Compound & Case & Theory & Length of the new Si-Si bond in the product [Å] & Length of the new Si-H bond in the product [Å] \\
\hline
Si(111) with hydrogen termination & reaction Si3H8(g) + H* → Si2H5* + SiH4(g) (exchange with a surface group; the molecule's Si atom gives one of its own H atoms to the leaving group, and takes the surface's) at a surface Si atom, simulation cell of area 1.15 nm² & r²SCAN+rVV10 & 2.35 & 1.49 \\